At the RPA@PBEsol//r2SCAN+rVV10 level, SiH3(NMe2) adsorbed on Si(100)-(2×1), with one OH and one H on each dimer, and every OH on the same side of the row (associative (non-dissociative) adsorption at 0.85 nm⁻²) (remark: not checked against measurements) shows an adsorption energy, negative when adsorption is favourable of -0.47 eV.
According to HSE06-D3//r2SCAN+rVV10, pyridine adsorbed on bare In0.5Ga0.5As(110) (associative (non-dissociative) adsorption at 0.69 nm⁻²) (remark: the same calculation in r2SCAN+rVV10 missed its lab check; the alloy is an ordered stand-in) has an adsorption energy, negative when adsorption is favourable of -1.41 eV.
At the rev-vdW-DF2 level, C2H6/Ru(10-15) (remark: this method missed its lab check) shows a surface binding energy of the adsorbate, E_b (negative if bound) of -0.48 eV and a formation energy relative to CH4(g) and H2(g) of 0.24 eV.
At the RPBE//rev-vdW-DF2 level, MoO2I on the (110) surface of molybdenum precovered with 10.7 oxygen atoms per nm² (simulation cell of 1.12 nm² in the surface plane) (remark: the same calculation in rev-vdW-DF2 missed its lab check on clean surfaces; the layer rearranges into a higher form than its reference, and a lower one may exist; the layer has a lower arrangement that the search missed) shows a surface binding energy of the adsorbate, E_b (negative if bound) of -2.10 eV.
At the rev-vdW-DF2//r2SCAN+rVV10 level, EtOH adsorbed on amorphous InGaZnO4 with 6.9 OH per nm² (coverage 0.86 per nm², intact) (remark: not checked against measurements; one small patch, and a learned potential made the glass; the surface is metastable, as it has a lower form) shows an adsorption energy, negative when adsorption is favourable of -0.89 eV.
According to rev-vdW-DF2, atomic I adsorbed on Ni/Si-terminated NiSi(010) (axes b < a < c) (remark: this method missed its lab check) has a surface binding energy of the adsorbate, E_b (negative if bound) of -2.70 eV and a formation energy relative to HI(g) and H2(g) of -1.57 eV.
At the rev-vdW-DF2 level, CH3CHCHC(CH3)O adsorbed on Al/Sc-terminated Al3Sc(111) (remark: this method missed its lab check) shows a surface binding energy of the adsorbate, E_b (negative if bound) of -2.26 eV and a formation energy referenced to gas-phase CH4, H2O and H2 of 3.14 eV.
According to RPBE, CO(ads) on clean Pd(111) (associative (non-dissociative) adsorption at 0.95 nm⁻²) (remark: the same calculation in r2SCAN+rVV10 missed its lab check) has an adsorption energy, negative when adsorption is favourable of -1.65 eV.
At the r2SCAN+rVV10//rev-vdW-DF2 level, MoOCl2* on the Mo/N-terminated β-Mo2N(001) surface (remark: the same calculation in rev-vdW-DF2 missed its lab check; some starts fell apart, so it may be short-lived) shows a surface binding energy of the adsorbate, E_b (negative if bound) of -5.20 eV and a formation energy referenced to solid Mo and gas-phase HCl, H2O and H2 of -4.24 eV.
At the optB88-vdW//rev-vdW-DF2 level, CH3C(CH3)NC(CH3)O adsorbed on Cu(111) (remark: the same calculation in rev-vdW-DF2 missed its lab check) shows a surface binding energy of the adsorbate, E_b (negative if bound) of -0.88 eV and a ΔE_form (ref. CH4(g), NH3(g), H2O(g), H2(g)) of 4.64 eV.
According to r2SCAN+rVV10//rev-vdW-DF2, SiH4 adsorbed on a silicon-terminated C54 TiSi2(111) surface already carrying 3.7 N(CH3)2 per square nanometer (simulation cell of 1.36 nm² in the surface plane) (remark: the same calculation in rev-vdW-DF2 missed its lab check on clean surfaces; an adsorbed state may be short-lived; it may split as it lands) has a surface binding energy of the adsorbate, E_b (negative if bound) of -0.23 eV.
At the RPBE-D3//r2SCAN+rVV10 level, AlCl3 adsorbed on the fluorinated wurtzite ZnO(10-10) surface with a surface F density of 11.9 nm⁻² (associative (non-dissociative) adsorption at 0.75 nm⁻²) (remark: not checked against measurements; counts from the monomer, though the vapour can be largely dimers; the surface is metastable, as it has a lower form; at best metastable, as a reacted form is lower in r2SCAN+rVV10; a bond of the surface opens) shows an adsorption energy, negative when adsorption is favourable of -1.13 eV.
According to r2SCAN+rVV10, AlMe3 adsorbed on bare Ag(111) (coverage 0.87 per nm², intact) (remark: this method missed its lab check; counts from the monomer, though the vapour can be largely dimers) has an adsorption energy, negative when adsorption is favourable of -0.91 eV.
According to RPA@PBEsol//r2SCAN+rVV10, adsorbed SiCl4 on CH3-terminated amorphous SiO2, with 4.1 CH3 per nm² bonded to surface Si (associative (non-dissociative) adsorption at 0.69 nm⁻²) (remark: not checked against measurements; one small patch, and a learned potential made the glass; at best metastable, as a reacted form is lower in r2SCAN+rVV10) has an adsorption energy, negative when adsorption is favourable of -0.31 eV.
At the r2SCAN+rVV10//rev-vdW-DF2 level, CH3CH2CH3* on Al/Ni-terminated NiAl(110) (remark: the same calculation in rev-vdW-DF2 missed its lab check) shows a surface binding energy of the adsorbate, E_b (negative if bound) of -0.30 eV and a formation energy relative to CH4(g) and H2(g) of 1.21 eV.
According to HSE06-D3//r2SCAN+rVV10, Si(OEt)4 adsorbed on fluorinated monoclinic ZrO2(-111), with 18.0 F per nm² (associative (non-dissociative) adsorption at 0.75 nm⁻²) (remark: not checked against measurements; the surface is metastable, as it has a lower form; a bond of the surface opens) has an adsorption energy, negative when adsorption is favourable of -1.97 eV.
At the optB88-vdW//rev-vdW-DF2 level, TiI4 adsorbed on the Si-terminated TiSi(210) surface (b < c < a) (remark: the same calculation in rev-vdW-DF2 missed its lab check) shows a surface binding energy of the adsorbate, E_b (negative if bound) of -3.03 eV and a formation energy E_f with respect to solid titanium and gaseous HI and H2 of -7.77 eV.
According to r2SCAN+rVV10, N2O(ads) on clean W(110) (associative (non-dissociative) adsorption at 0.88 nm⁻²) (remark: this method missed its lab check; at best metastable, as a reacted form is lower in r2SCAN+rVV10) has an adsorption energy, negative when adsorption is favourable of -3.00 eV.
At the optB88-vdW//rev-vdW-DF2 level, CH3CHO on Si-terminated CoSi2(111) (remark: the same calculation in rev-vdW-DF2 missed its lab check) shows a surface binding energy of the adsorbate, E_b (negative if bound) of -1.09 eV and a formation energy referenced to gas-phase CH4, H2O and H2 of 1.40 eV.
At the ωB97M-V//r2SCAN+rVV10 level, Pt(acac)2 adsorbed on hydroxylated α-Al2O3(0001), with 15.3 bridging OH per nm² (coverage 0.73 per nm², intact) (remark: not checked against measurements) shows an adsorption energy, negative when adsorption is favourable of -1.72 eV.
At the r2SCAN+rVV10//rev-vdW-DF2 level, I atom adsorbed on the Al/Rh-terminated (110) surface of RhAl (remark: the same calculation in rev-vdW-DF2 missed its lab check) shows a surface binding energy of the adsorbate, E_b (negative if bound) of -3.28 eV and a formation energy relative to HI(g) and H2(g) of -2.19 eV.
At the r2SCAN+rVV10 level, SiCl4 on a free-standing WSe2 monolayer (associative (non-dissociative) adsorption at 0.66 nm⁻²) (remark: not checked against measurements) shows an adsorption energy, negative when adsorption is favourable of -0.38 eV.
At the RPBE level, C2H4(ads) on clean Ir(111) (associative (non-dissociative) adsorption at 0.98 nm⁻²) (remark: the same calculation in r2SCAN+rVV10 missed its lab check) shows an adsorption energy, negative when adsorption is favourable of -0.52 eV.
At the r2SCAN+rVV10 level, acetic acid adsorbed on hydroxylated hexagonal La2O3(0001), with 10.0 OH per nm² (coverage 0.83 per nm², intact) (remark: not checked against measurements; one of several forms of this termination; the surface is metastable, as it has a lower form; at best metastable, as a reacted form is lower in r2SCAN+rVV10; a bond of the surface opens) shows an adsorption energy, negative when adsorption is favourable of -0.88 eV.